Calculated properties

Crystal & Case & Functional & Remark & Result \\
\hline
amorphous Si2N2O & reaction Si-N + H2 → Si-H + H-N of one molecule with one Si-N bond, at one 1.88 Å bond picked for a low transition state and for a low product, with the attacked Si bonded to 4 N, and the leaving N to 3 Si at angles of 89° and 156° to the bond & PBE0-D3(BJ) on r2SCAN+rVV10 geometries & barely checked against measurements; a learned potential made the glass; probably about 0.2 eV too low, to judge by coupled cluster on molecules & transition-state energy relative to the gas-phase molecule and pristine glass 0.97 eV; activation energy relative to the molecule's lowest-energy state next to the bond 0.54 eV \\
amorphous mixed oxide of indium, gallium and zinc in the atomic proportions 2:2:1 & O atom (bonded to 2 In and 1 Ga; 2.95 Å from the defect) at interstitial H (charge -1; as H on metal; nearest metals Ga at 1.7 Å, Zn at 1.7 Å, In at 3.0 Å, Ga at 3.0 Å and In at 3.2 Å) & HSE06 on r2SCAN geometries & such values missed their lab check; a learned potential made the glass; usually not the lowest form at this charge; includes a lasting rearrangement of the glass & ¹⁷O quadrupolar coupling constant C_Q 5.37 MHz \\
monoclinic Ga$_2$O$_3$ (β phase, C2/m) with a substitutional Nb density of 9.5×10²⁰/cm³ (2.5% of the Ga lattice sites) & periodic array of neutral dopants, site beside 6 O, at the undoped r2SCAN lattice, site symmetry m & r²SCAN & not checked against measurements & mean Δa/a$_0$ (free cell) 0.371 %; lattice strain along a if the cell were freed 0.307 %; lattice strain along b if the cell were freed 0.482 %; lattice strain normal to a and b if the cell were freed 0.325 %; (Δa/a)/N$_{dopant}$ 3.90 Å^3; calculated change in E$_g$ due only to the lattice strain from the dopants -0.088 eV \\
electron-attachment-induced NH$_2$ loss from gas-phase HfF$_2$(NH$_2$) giving HfF$_2$⁻ & - & B2GP-PLYP-D3(BJ)//ωB97X-D3(BJ) & not checked against measurements & 0 K thermochemical threshold energy 3.59 eV \\